Computed values

CaFeB in P4/nmm, tetragonal, neutral Ca-site vacancy, supercell of 24 atoms
functional: r2SCAN
mean outward NN displacement Δr around the defect: 0.002 Å
largest displacement magnitude among host-lattice atoms: 0.043 Å

Cs2SiS3 in C2/m, monoclinic, neutral S-on-Si antisite, supercell of 36 atoms
functional: HSE06
mean outward NN displacement Δr around the defect: 0.167 Å
largest displacement magnitude among host-lattice atoms: 0.427 Å

VMnNi14 in P4/mmm, tetragonal, neutral Mn-on-Ni antisite (site 2 of 5), supercell of 32 atoms
functional: r2SCAN
remark: doubtful
mean outward NN displacement Δr around the defect: 0.028 Å
largest displacement magnitude among host-lattice atoms: 0.037 Å

LaVO3 in R-3c, rhombohedral, neutral vanadium-on-La antisite, supercell of 30 atoms
functional: r2SCAN
remark: not the ground state
mean outward NN displacement Δr around the defect: -0.314 Å
largest displacement magnitude among host-lattice atoms: 0.320 Å

NbMoSSe3 in Pmm2, orthorhombic, neutral Nb-site vacancy (next to 6 Se), supercell of 24 atoms
functional: r²SCAN+D3(BJ)
remark: doubtful: the cell, or its vacuum, may be too small for this result
mean outward NN displacement Δr around the defect: 0.063 Å
largest displacement magnitude among host-lattice atoms: 0.603 Å

Pb3S2Te in P-1, triclinic, neutral Te-site vacancy, supercell of 24 atoms
functional: r2SCAN
mean outward NN displacement Δr around the defect: -0.134 Å
largest displacement magnitude among host-lattice atoms: 0.506 Å

RuPtNi2Si8 in P-1, neutral Ni-on-Si antisite (next to 3 Ni, 1 Ru and 6 Si), 36-atom cell
functional: r2SCAN
mean outward NN displacement Δr around the defect: -0.039 Å
largest displacement magnitude among host-lattice atoms: 0.353 Å

Ga2AlP3 in P3m1, neutral Al vacancy (site 2 of 2), 36-atom cell
functional: PBEsol
mean outward NN displacement Δr around the defect: -0.210 Å
largest displacement magnitude among host-lattice atoms: 0.211 Å